First-principles data

Q: What does PBEsol give for Ni_6 on θ-TaN(0001) terminated by 1 ML NH at the next N sites (most favorable adsorption geometry found, cluster unreacted with the surface) (remark: the same calculation in r2SCAN+rVV10 missed its lab check; a larger cell may hold a lower, longer shape; rests on an intact structure that is metastable against reacting with the surface; the program warned about an electronic state; an idealized termination)?
A: The E_frag (3 + 3 atoms, fragments adsorbed) is -2.12 eV.